Calculated properties

* hexagonal Dy2O3, native Dy interstitial: the study of a defect in DD-RSH-CAM (with r²SCAN's lattice and size correction) (remark: 4f levels left out) E_C − E_D (DD-RSH-CAM) 0.94 eV, DD-RSH-CAM acceptor transition level of the defect relative to the valence band maximum 6.46 eV, min(E_T − E_V, E_C − E_T) for the deepest defect level in DD-RSH-CAM 1.79 eV
* monoclinic BiRbSiS4 (P21/c): r²SCAN, without spin-orbit coupling, over all directions CBM effective mass 0.75 m₀